rhombohedral HgGeO₃ in R3̄c by GGA-PBEsol → volume 11 Å³/atom
monoclinic Be₂HgZnSe₄ in Cm, applied [100]–[010] shear of +5.4% by r²SCAN → energy relative to the unstrained cell 5.039 meV/atom, shear stress 1.396 GPa
orthorhombic Al₄PAsSb₂ in Pmm2 by HSE → calculated band gap 1.6 eV
cubic Hg₃Te₂F₂ in I2₁3 by SevenNet-l3i5 (machine-learned potential) → volume 27 Å³/atom